{"formula": "S substituting for Al at the (211) twin boundary in θ-CuAl2", "case": "one solute atom per 0.74 nm²", "xc": "RPBE", "remark": "not checked against measurements", "effect of solute on work of separation, per solute atom, Rice-Wang (positive = cohesion-enhancing, negative = embrittling), ground-state solute site on either fracture surface [eV]": -1.73}
{"formula": "B segregated to the coincidence interface between Mo(001) and TiN(001)", "case": "Γ = 1/0.79 atoms/nm², 8:9 interface supercell, twisted by 45°, TiN lattice strained -0.7% and -0.7%", "xc": "GGA-PBEsol", "remark": "the same calculation in r2SCAN missed its lab check; an idealized interface, with no sites tried inside the TiN", "Rice-Wang change in cleavage work per impurity atom (negative when embrittling), impurity left on the TiN side of the cleaved interface [eV]": 2.99}